First-principles data

[TM] cubic Al2CuPt (Fm-3m, #225), V(Pt)⁰ defect, 32-atom cell, from the pure elements: defect formation energy = 2.89 eV
[HSE06 hybrid DFT] tetragonal O6Rh2W (P42/mnm, #136), (001) surface plane, 13.5 Å film: theoretical smallest direct gap = 0.866 eV
[r2SCAN meta-GGA] In4Al3As6Sb (Cm), neutral In vacancy (site 1 of 4), 42-atom cell, from the pure elements (remark: doubtful): defect formation energy = 3.79 eV
[HSE06 hybrid DFT] monoclinic strontium orthosilicate (P21/m, #11), (010) surface plane, 14.2 Å film: mean distance to the nearest neighbour = 1.868 Å, distance between the film's outermost nuclei = 13.60 Å, shortest distance between two atoms = 1.620 Å
[PBEsol+DMFT] gamma-manganese selenide, (10-10) surface plane, 14.3 Å film (remark: not the ground state): largest lasting moment of a d shell in the paramagnet = 4.832 μB, largest instantaneous moment of a d shell = 4.850 μB
[r2SCAN+SOC] orthorhombic Cd6SSe2Te3 (C222, #21), F(i)⁰ defect, 24-atom cell, from the pure elements (remark: doubtful: it includes the strain energy of another functional's geometry): defect formation energy = -2.36 eV
[HSE06 hybrid DFT] cubic Ga2OY6 (Fm-3m, #225): theoretical band gap = 0.00 eV
[r2SCAN meta-GGA] trigonal AgCo (P-3m1, #164): density of states within about 0.2 eV of the Fermi level = 0.526 states/eV per atom, mean Fermi velocity = 5.179 10⁵ m/s, spin polarisation near the Fermi level = -48.84 %, largest spin moment on one atom = 2.026 μB
[HSE06 hybrid DFT] rhombohedral CMgTi2 (R3m, #160), (11-20) surface plane, 4.6 Å film: theoretical band gap = 0.00 eV
[mBEEF] Rh2Pt (I4/mmm), (100) surface, 4.1 Å film: density of states within about 0.2 eV of the Fermi level = 1.752 states/eV per atom
[r2SCAN+D3(BJ)-ATM] tetragonal AgRuTi4 (P4/mmm, #123), (110) surface plane, 6.4 Å film: density of states within about 0.2 eV of the Fermi level = 1.226 states/eV per atom
[PET-OMat-S (machine-learned potential)] monoclinic Au4Cd4Ti3Zr5 (Pm, #6): shear modulus (Hill average) = 38.45 GPa, Young's modulus (Hill average) = 102.1 GPa, highest zone-centre vibration of the computed cell = 232.1 cm⁻¹, energy of mixing from Ti2CdAu and Zr2CdAu in the P21/m structure = 11.15 meV/atom, Poisson's ratio (Hill average) = 0.328, longitudinal speed of sound in a polycrystal = 3.976 km/s
[rev-vdW-DF2] ZrSnSe4 (C2/m), sheet, 1 layer: energy of formation = -0.71 eV per atom
[HSE06 hybrid DFT] Ta3Mo2Fe (P4/mmm), (110) surface, 4.5 Å film: theoretical band gap = 0.00 eV
[rMGGAC] trigonal Al9FeMg3Si5 (P31m, #157): density of states within about 0.4 eV of the Fermi level = 0.171 states/eV per atom
[PET-MAD-S 1.6+D3(BJ) (machine-learned potential)] tetragonal Cd3Hg2S4Se (I-4m2, #119), (100) surface plane, 4.2 Å film: surface energy = 0.41 J/m²
[HSE06 hybrid DFT] hexagonal CoGa3Ti2 (P63/mmc, #194), (10-10) surface plane, 8.7 Å film: theoretical band gap = 0.00 eV
[r2SCAN meta-GGA] cubic AlCuRhSc (F-43m, #216), (110) surface plane, 13.1 Å film: work function = 3.95 eV
[r2SCAN meta-GGA] Hf2S4Te2V, Vac(S)⁰ defect (next to 1 Hf and 2 V) in a sheet, 27-atom cell, from the pure elements (remark: doubtful): defect formation energy = 1.60 eV
[r2SCAN meta-GGA] tetragonal AsSc4Se4 (I4/m, #87), (110) surface plane, 18.0 Å film: theoretical band gap = 0.00 eV
[HSE06 hybrid DFT] TiAl6 (C2/m), (100) surface, 14.2 Å film (remark: doubtful: it includes the strain energy of another functional's geometry): surface energy = 0.93 J/m²
[HSE06 hybrid DFT] monoclinic Sn4Sr3Zn2 (C2/m, #12), (110) surface plane, 8.7 Å film (remark: doubtful: it includes the strain energy of another functional's geometry): surface energy = 0.60 J/m²
[r2SCAN meta-GGA] tetragonal Fe2MoPt3 (P4/mmm, #123) (remark: without LO-TO splitting): top optical phonon = 252 cm⁻¹
[DFT (PBEsol)] cubic Ga4Mn (Im-3m, #229), Pt(Mn) defect, 1 in 8: density of states within about 0.4 eV of the Fermi level = 0.478 states/eV per atom, spin polarisation near the Fermi level = 15.11 %, largest spin moment on one atom = 1.192 μB